- Sr8Sb3As (Amm2): rSCAN (remark: doubtful: it includes the strain energy of another functional's geometry) mixing energy relative to Sr2Sb and Sr2As in the I4/mmm structure 8.138 meV per atom